Formula, Space group, Theory, Remark, ΔE_f [eV per atom]
SrAlGaGe2O8, P3, r2SCAN, -, -2.42
Sc2GaAl3, R-3m, r2SCAN, -, -0.57
CaAuC2, Amm2, r2SCAN, -, 0.13
NaBaYWO6, F-43m, BLYP, -, -3.03
Sn4Ge2Si3C3, P1, r2SCAN, -, 0.64
TiRuPtAl, P4mm, PBEsol, -, -0.88
BaLa3Zn2, P4mm, PBEsol, -, -0.14
Ru5Ge2Si3, P4/mmm, LDA, doubtful: it includes the strain energy of another functional's geometry, -0.50